Simulation summary

We ran DFT-PBEsol on CdBa (space group Pmma) and found that its incompressibility is 24 GPa.

We ran hybrid DFT (HSE06) on Bi substituting for Sn (next to 1 Ge, 2 Si and 1 Sn) in Sn2GeSi2 (space group P-1) (1 in 12) (remark: doubtful: it includes the strain energy of another functional's geometry) and found that its substitutional energy is 1.07 eV.

When the (001) surface of LaIrO4 (space group P21/c) (7.4 Å film) is calculated with DFT (r2SCAN), the surface energy is 1.04 J m⁻².

We ran DFT-PBEsol on Ga substituting for Si (site 7 of 7) in Sn8Si7C (space group P1) (1 in every 14 substituted) and found that its density of states within about 0.4 eV of the Fermi energy is 0.169 states/eV per atom.